Q: What does r2SCAN+rVV10 give for the reaction Si-O + HCl → Si-Cl + H-O of one molecule with one Si-O bond in densified amorphous SiO2 (at one 1.63 Å bond picked as typical, with the attacked Si bonded to 4 O, and the leaving O to 2 Si at an angle of 124° to the bond, in the product) (remark: the glass is a bond-switching model; the attacked bond doesn't fully break)?
A: The distance from the attacked Si to the leaving O is 2.00 Å, the distance from the attacked Si to the molecule's Cl is 2.10 Å, the distance from the molecule's Cl to the transferred H is 2.46 Å and the distance from the leaving O to the transferred H is 0.98 Å.